At the HSE06 on r2SCAN geometries level, an H atom (neighbours Ga at 1.70 Å (which has 4 O), In at 2.00 Å (4 O); nearest O at 2.57 and 2.75 Å) at an O vacancy holding one H (charge +1; as H on metal; the missing O was bonded to 2 In and 1 Ga; nearest metals Ga at 1.9 Å, In at 2.1 Å, In at 2.7 Å, In at 3.5 Å and In at 3.6 Å) in glassy InGaZnO4 (remark: such values missed their lab check, which had only other elements; a learned potential made the glass) shows a ²H NMR quadrupolar coupling parameter C_Q of 0.045 MHz and an electric field gradient asymmetry parameter of 0.68.